At the PW6B95-D3(BJ)//ωB97X-D3(BJ) level, gaseous Mo(SiH3O)(OH)Cl2 (remark: the singlet is spin-contaminated, so the true gap may be twice this) shows a singlet–triplet gap (E$_S$ − E$_T$) of 31.7 kJ mol⁻¹.

At the ωB97M-V//ωB97X-D3(BJ) level, gaseous MoHI3 (remark: the singlet is spin-contaminated, so the true gap may be twice this) shows a singlet–triplet gap (E$_S$ − E$_T$) of 38.3 kJ mol⁻¹.

At the PW6B95-D3(BJ)//ωB97X-D3(BJ) level, gaseous WOCl2 (remark: the singlet is spin-contaminated, so the true gap may be twice this; strong spin-orbit coupling is left out) shows a singlet–triplet gap (E$_S$ − E$_T$) of 9.0 kJ mol⁻¹.